First-principles data

pre-perovskite PbTiO3 (I4/m), Al on Ti's site; the study of a defect (r²SCAN, against HSE06's band edges, with one trapped carrier's self-interaction removed); defect's classical barrier to capture: 0.59 eV; peak energy of the emission: 1.59 eV; defect's formation energy in mid-gap, under the growth that favours it: 0.26 eV